Calculated properties

r2SCAN shifted to the HSE06 gap run on orthorhombic RbIn(SeO3)2 in Pnma finished: refractive index at 589 nm (along a) = 1.80, refractive index at 589 nm (along b) = 1.84, refractive index at 589 nm (along c) = 1.74